Computed values

Cu3Au-type TiIr3 by DFT (PBEsol) → compression modulus 328 GPa